Computed values

[r2SCAN+rVV10] isolated slab with 8 metal-atom layers built from bulk P21/c HfO2 in the (110) orientation, with 1 × (O replaced by NH) on each face per 38 Å² cell (remark: the same calculation in HSE06 missed its lab check; sensitive to the arrangement of H; the k-mesh can miss a band edge): bulk-referenced ionization potential (average of the two surfaces) = 5.91 eV
[r2SCAN+rVV10] freestanding ZrO2 membrane with (001) faces and 6 cation layers, derived from the antipolar orthorhombic Pbca polymorph, indexed on a 10.1 × 5.3 × 5.1 Å cell, in-plane lattice relaxed, with areas as cut, bare (remark: not checked against measurements; the k-mesh can miss a band edge): average ionization potential of the two surfaces = 6.97 eV, electron affinity E_vac − E_C (avg. of both sides) = 3.11 eV, computed band-gap energy (counting any surface states) = 3.86 eV
[r2SCAN+rVV10] freestanding Hf0.5Zr0.5O2 membrane with (001) faces and 8 cation layers, derived from the antipolar orthorhombic Pbca polymorph, indexed on a 10.0 × 5.2 × 5.1 Å cell, Hf and Zr in alternate planes, bare (remark: not checked against measurements; the k-mesh can miss a band edge): average ionization potential of the two surfaces = 7.08 eV, electron affinity E_vac − E_C (avg. of both sides) = 3.09 eV, computed band-gap energy (counting any surface states) = 3.98 eV